DFT results

Crystal  Symmetry  Case  Method  Remark  Result
SiCl₂I₂* → SiCl₂I* + I* on the Si-terminated tetragonal WSi₂(112) surface  -  -  rev-vdW-DF2  not checked against measurements; an adsorbate has partly split  surface reaction energy ΔE, each adsorbate in its own cell -0.62 eV
one extra Zn atom in porous carbon-doped silicon oxide (SiCOH) with two methyl groups for each three Si  -  charge state 0, averaged over the lowest-energy site in each cell  PBEsol on r²SCAN geometries  not checked against measurements; the glass is a bond-switching model  E_sol (ref. bulk Zn) 1.51 eV; formation energy with μ_Zn set to the energy of an isolated Zn atom -0.07 eV
Si(100)-(2×1), with one F on each dimer atom  -  etch step (*Si)2(*SiF)GeF + HF(g) → (*Si)(*SiF)GeF2 + *SiH (HF breaking the Ge-Si back bond; Ge in place of the reacting Si atom), 1.18 nm² cell  transition-state theory on rev-vdW-DF2//r²SCAN+rVV10  r2SCAN+rVV10 missed its lab check on barriers  log10(rate/s⁻¹) per free site, from the gas at 1 Torr and 25 °C -17.0; log10(rate/s⁻¹) per free site, from the gas at 1 Torr and 250 °C -8.4; log10(rate/s⁻¹) per free site, from the gas at 1 Torr and 600 °C -3.8; log10 of the rate constant (s⁻¹) from the adsorbed state at 25 °C -14.8; log10 of the rate constant (s⁻¹) from the adsorbed state at 250 °C -3.0; log10 of the rate constant (s⁻¹) from the adsorbed state at 600 °C 3.3
amorphous WO₃ surface (4.1 OH nm⁻²) representing the native oxide on W compared with the amorphous SiO₂ surface (4.1 OH nm⁻²)  -  initial uptake of tricarbonyl(trimethylenemethane)ruthenium after the inhibitor (dimethylamino)trimethylsilane (100 Pa; a full layer wherever it stays), 10 Pa precursor partial pressure  transition-state theory on HSE06-D3(BJ)//r²SCAN+rVV10 (no better than guessing on published processes)  r2SCAN+rVV10 missed its lab check on sticking probabilities; first steps on ideal surfaces, not a film's selectivity; one patch of a glass that a learned potential made; the limits are for a further step that takes 1 s or no time; the reference surface relaxed to a lower form; the slab has a lower form; this approach missed its lab check on selectivity; uptake on SiO2 is rough; uptake on oxidised W is rough  lower limit of log10 of the uptake rate on oxidised W over that on SiO₂ at 150 °C -12.8; lower limit of log10 of the uptake rate on oxidised W over that on SiO₂ at 250 °C -12.7; upper estimate of the log10 relative uptake rate, surface-oxidized W versus SiO₂, at 150 °C 3.1; upper estimate of the log10 relative uptake rate, surface-oxidized W versus SiO₂, at 250 °C 3.4
monoclinic HfO2  P21/c  interstitial H next to interstitial H, charge 0, C1 symmetry, local vibrational mode: the 3rd highest of 4, a rattling of H2 mixed with its rotation, which is far from harmonic  PBEsol at r²SCAN's lattice  -  harmonic frequency ω 1053 1/cm
an isolated pair of neutral Na and Ca atoms  -  lowest electronic state found, head-on collision, by centre-of-mass energy  scalar-relativistic CCSD(T)  not checked against measurements  minimum internuclear distance at a collision energy of 1 eV 2.515 angstrom; minimum internuclear distance at a collision energy of 3 eV 2.049 angstrom; minimum internuclear distance at a collision energy of 10 eV 1.541 angstrom; minimum internuclear distance at a collision energy of 30 eV 1.214 angstrom; minimum internuclear distance at a collision energy of 100 eV 0.865 angstrom; minimum internuclear distance at a collision energy of 300 eV 0.610 angstrom
gaseous TiCp2Et2  -  -  PBE0-D3(BJ)  -  permanent dipole moment 1.28 D; ε_HOMO -6.40 eV; calculated HOMO-LUMO energy gap 4.94 eV; ZPVE 788.2 kJ mol⁻¹; standard entropy S° at 298 K 510 J/(mol K); harmonic wavenumber of the strongest infrared band 835 1/cm
cubic rhodium aluminide (RhAl)  Pm3̄m  Cu randomly substituted for Al, defect-to-lattice-site ratio 11.8:100, corresponding to 24% of the aluminum positions  GGA-PBEsol  -  RMS atomic displacement from lattice sites 0.03 angstrom; largest principal strain against the perfect crystal at equal volume (in any cell, uncertain by up to 2 points) 0.1 %
one Na atom on a free-standing graphene membrane with a F-terminated nanopore made by removing one six-membered ring, with 6 rim atoms bearing one F each  -  at the saddle point for penetration through the sheet  r²SCAN+rVV10  -  distance of the atom from the monolayer mid-plane 0.00 angstrom; Bader effective charge of Na, positive for electron loss 0.90 e; Hirshfeld-partitioned spin magnetization on Na 0.00 μ_B; total spin moment of the cell 0 μ_B; shortest Na-F distance 2.04 angstrom; deformation energy, E_def, of the 2D sheet 0.54 eV
Pca21-phase Hf₀.₅Zr₀.₅O₂ with lanthanum on 6.25% of its cation sites, 1.56% of its O sites vacant to compensate and a further 1.56% vacant without compensation  -  fully relaxed, single Hf₁₅Zr₁₅La₂O₆₂ SQS  r²SCAN  not checked against measurements  one third of the trace of the static dielectric tensor at fixed strain 25.1; mean optical dielectric constant 5.29; static dielectric constant along the long a axis at fixed strain 21.7; constant-strain static dielectric constant, b-axis component 26.6; static dielectric constant along the polar c axis at fixed strain 27.1
alpha-quartz silica  -  Al(Si)–C(Si) center, charge +1, spin 1, about C1 symmetry, nucleus: Si with 4 O at 1.60 to 1.66 Å, 1.66 Å from the atom with the most spin  HSE  the isotropic part lacks core polarization  ²⁹Si principal hyperfine coupling constant (smallest in magnitude) 17.9 MHz; middle principal silicon-29 HFC value by magnitude 18.9 MHz; largest-magnitude principal value of the ²⁹Si hyperfine tensor 19.4 MHz
amorphous phase of InGaZnO₄ (270 K/ps quench)  -  O atom (bonded to 2 In and 1 Ga at 1.86 to 2.11 Å), sample 3, generated by quenching, no defect introduced  HSE06 on r²SCAN geometries  such values missed their lab check; a learned potential made the glass  ¹⁷O quadrupolar coupling constant C_Q 4.65 MHz
tetragonal copper dialuminide (CuAl₂)  I4/mcm  freestanding 1.12 nm (101) film, 18 atomic planes, Al termination top and bottom, bulk-truncated d12(Al–Cu) = 0.34 Å, 300 K, I ∥ [010]  r²SCAN  not checked against measurements; partly reconstructed from the ideal cut  conductance per unit width in the ballistic limit 8.72 G₀/nm; area-normalized ballistic conductance 0.602 ×10¹⁵ S/m²; bulk-normalized ballistic conductance per area 0.648; ratio of electrical conductivity to that of the bulk for a common constant relaxation time 0.425
gas-phase reaction AlH2(iBu) → AlH2 + iBu  -  -  ωB97M(2)//PBE0-D3(BJ)  not checked against measurements  bond dissociation enthalpy (BDE) at 298 K 331.4 kJ mol⁻¹
CH₃NCH₂* → CH₃NCH* + H* on Rh(111)  -  -  RPBE//rev-vdW-DF2  -  activation energy (Ea) relative to the adsorbed reactant state 0.46 eV; Ea,app (from the gas-phase reactant) -0.19 eV
HCl_ads + O_ads -> OH_ads + Cl_ads on CoSi₂(111) (Si-terminated)  -  -  harmonic transition-state theory on rev-vdW-DF2  this method missed its lab check on barriers  log10(kf/s⁻¹) at 200 °C, per site at unit coverages 12.5; log10(kf/s⁻¹) at 300 °C, per site at unit coverages 12.6; log10(kf/s⁻¹) at 400 °C, per site at unit coverages 12.7; common logarithm of the rate constant of the back reaction in s⁻¹ per site, at 300 °C and unit coverages 2.6
wurtzite AlN with Sc on 41.7% of the cation sites  -  (0001) film at -1% biaxial strain, one quasi-random Al28Sc20N48 cell, uniform polarization reversal through the layered hexagonal structure  GGA-PBEsol  -  Ps = ΔP/2 along the c axis 107.2 μC/cm²
gas-phase dissociation Mo(MeCp)(CO)2⁻ → Mo(MeCp)(CO)⁻ + CO  -  -  ωB97M-V//ωB97X-D3(BJ)  not checked against measurements; a ground state's spin is unsure  dissociation energy at 0 K 2.74 eV
C in place of one Co atom in the top plane of the ferromagnetic Co(0001) surface  -  C shifts off the site during geometry optimization  rev-vdW-DF2  this method missed its lab check on pure metals  E_f(C_Co) referenced to CH₄(g) − 2 H₂(g) and to FM bulk Co 2.76 eV; energy change on moving the impurity to this site from an equivalent site 4.0 Å below the surface -0.71 eV
cubic gallium arsenide (GaAs)  F4̄3m  titanium replacing gallium at the intrinsic stacking fault on the (111) plane, in the q = +1 charge state  r²SCAN (VASP)  not checked against measurements; uncertain by about 0.005 eV from the potential step across the fault  dopant segregation energy at the site closest to the fault plane, taken from the side of the polar fault with the lower dopant energy, negative values meaning segregation is favored -0.106 eV
interstitial hydrogen in amorphous indium zinc oxide (In:Zn = 1:2)  -  156-atom supercell, sample 5  DD-PBE0  a learned potential made the glass; not checked against measurements  thermodynamic transition level (+1/-1) below EC (most favorable site per charge state, only hydride configurations at q = -1) -0.88 eV; +1/-1 transition level depth below the conduction band edge, from the global-minimum site of each charge state -0.50 eV
dissociative ionization of gaseous MoCl(OH) into Mo(OH) + Cl⁺ + 2 e⁻ by electron impact  -  -  PBE0-D3(BJ)//ωB97X-D3(BJ)  not checked against measurements  thermochemical threshold Eth(0 K) 17.18 eV
gaseous HCOOH  -  name: formic acid  binary-encounter-Bethe (BEB) theory on Hartree-Fock orbitals with an ωB97M-V threshold  not checked against measurements  electron-impact TICS at 100 eV 4.90 Å²; electron-impact TICS at 200 eV 4.27 Å²; electron-impact TICS at 500 eV 2.69 Å²; electron-impact TICS at 1000 eV 1.68 Å²
dissociative ionization of gaseous H₂CN into CH₂ + N⁺ + 2 e⁻ by electron impact  -  parent molecule: methaniminyl radical  B2GP-PLYP-D3(BJ)//ωB97X-D3(BJ)  not checked against measurements  thermochemical threshold Eth(0 K) 20.80 eV
GaN (wurtzite), Sc content 25% of cation sites  -  (0001) film, equibiaxial strain -3%, one SQS realization, cell contents Ga₃₆Sc₁₂N₄₈  r²SCAN  not checked against measurements  unit-cell dimension a 3.175 angstrom; unit-cell edge c 5.337 angstrom
WO₂Cl₂* + H* → WO₂Cl* + HCl* step on the (110) surface of W  -  -  RPBE//rev-vdW-DF2  this method puts whole depositions too far uphill; a pose with a barely broken bond is lower  surface reaction energy ΔE, each adsorbate in its own cell 1.40 eV
the gas-phase dissociative ionization e⁻ + ReO3Me → ReO2Me + O⁺ + 2 e⁻  -  -  ωB97M-V//ωB97X-D3(BJ)  not checked against measurements  thermochemical threshold Eth(0 K) 20.13 eV
(2×2)-O/Ru(0001) (0.25 ML, hcp hollow)  -  C atom (bonded to 2 H and 2 C) of intact adsorbed (2,4-dimethylpentadienyl)(ethylcyclopentadienyl)ruthenium, surface coverage 0.99 nm⁻²  r²SCAN ΔSCF on r²SCAN+rVV10 geometries  not checked against measurements  initial-state part of the C 1s shift (relative to C bonded to 2 H and 2 C in gaseous Ru(EtCp)(dmpd), after adding the adsorbate-free surface's work function) 1.55 eV
gaseous HfCpBr  -  name: bromo(cyclopentadienyl)hafnium  ωB97X-D3(BJ)  a ground state's spin is unsure  Hirshfeld charge of the hafnium atom 0.36 e; sum of Hirshfeld atomic charges over the C5H5 ligand -0.11 e; Hirshfeld charge of the bromine atom -0.25 e
Ti5Si3  P63/mcm  Cu migration by the interstitial mechanism  r²SCAN  -  magnetic moment of Cu at the transition state 0.0 μ_B; relaxation volume at the saddle point 12.8 Å3; closest Cu-Ti contact in the saddle-point configuration 2.22 angstrom; closest Cu-Si contact in the saddle-point configuration 2.87 angstrom
Ge(100)-(2×1), with one OH and one H on each dimer, and every OH on the same side of the row  -  B atom (in BCl2; bonded to 2 Cl, and to O of the surface) of the adsorbed product of the step O-H* + BCl3 → O-BCl2* + HCl, coverage 0.78 per nm²  HSE06 ΔSCF on r²SCAN+rVV10 geometries  its lab check passed, but had no case like this; the product may have lower forms; less sure, as electrons probably drifted into a level that the hole pulls down  B 1s BE (vs. E_vac of the adsorbate-free surface, one-point calibration to experiment) 197.26 eV
rutile TiO₂ with 1 Ti replaced by Er and 1 interstitial hydrogen in a supercell of 8 formula units  -  minimum-energy configuration among those tried, relaxed to σ = 0, SG P1, ideal rutile axes a ≤ b, one domain, 0 K, constant strain  GGA-PBEsol  the same calculation in r2SCAN+rVV10 missed its lab check; the cell is polar, so this may be a frozen ferroelectric's response; undoped rutile TiO2 comes out much too soft  effective k value along c over ±1 MV/cm 81.1; P(1 MV/cm) − P(0) along c in the stiffer sense 6.84 μC/cm²; dielectric energy density at 1 MV/cm along the stiffer of the ±c directions 3.37 J/cm³; field-induced polarization at 1 MV/cm along c (softer field polarity) 7.34 μC/cm²; stored energy density W at E = 1 MV/cm (E ∥ c, softer sense) 3.70 J/cm³